Q: What does r2SCAN on HSE06 geometries give for the Zn_Al–Zr_Al pair in AlN (charge -1, spin 1/2, about Cs symmetry, nucleus: Zn with 4 N at 1.99 to 2.06 Å, part of the defect, 2.87 Å from the atom with the most spin) (remark: the isotropic part lacks core polarization)?
A: The ⁶⁷Zn isotropic hyperfine interaction A_iso is -1.75 MHz and the axial hyperfine parameter b(⁶⁷Zn) (where A∥ = a + 2b) is -0.87 MHz.

Task: estimate the HSE06 result for Pb on Zn's site in wurtzite ZnO [P63mc] (charge +1, spin 1/2, about C3v symmetry, nucleus: Zn with 4 O at 1.95 to 2.00 Å, 3.32 Å from the atom with the most spin, mean of 3 alike) (remark: the isotropic part lacks core polarization).
Answer: ⁶⁷Zn isotropic hyperfine interaction A_iso -2.10 MHz and axial hyperfine parameter b(⁶⁷Zn) (where A∥ = a + 2b) 0.23 MHz

Q: What does PBEsol on HSE06 geometries give for the Zn_Ga–Li_i pair in β-Ga2O3 [C2/m] (charge +2, spin 1, on the Ga site with 4 O at a mean 1.84 Å, about Cs symmetry, nucleus: Zn with 4 O at 1.80 to 2.08 Å, 1 Ga at 2.50 Å and 1 Li at 2.50 Å, part of the defect, 2.99 Å from the atom with the most spin) (remark: the isotropic part lacks core polarization)?
A: The ⁶⁷Zn isotropic hyperfine interaction A_iso is -0.18 MHz and the axial hyperfine parameter b(⁶⁷Zn) (where A∥ = a + 2b) is 0.07 MHz.